Computed values

otherwise pristine GaP(110) surface, reaction PH3(g) + Cl* → PH2* + HCl(g) (exchange with a surface group; the molecule's H atom bonds to the surface group's Cl atom, and the rest of the molecule stays on the surface) at a surface Ga atom, a neighbouring P bears H, 1.25 nm² cell / RPBE//r²SCAN+rVV10 (remark: not checked against measurements) / reactant E_ad (negative for exothermic adsorption) -0.42 eV / reaction energy with reactants and products at infinite separation 0.98 eV / ΔE (separated reactants → adsorbed products, before desorption) 1.00 eV / volatile by-product desorption energy -0.02 eV